Computed values

[HSE06 (partly with r2SCAN force constants) + T-matrix] Ga1 N1, interstitial Fe (Feᵢ), q = +2, spin state 2S = 4 (remark: not checked against measurements; the defect's scattering is probably a little low; a charged defect's resonance can depend on the cell's size; leaves out scattering by the defect's spin or reorientation; the force constants are rough): first (lowest) phonon-scattering resonance frequency, from phase shifts, whether sharp or broad = 2.6 THz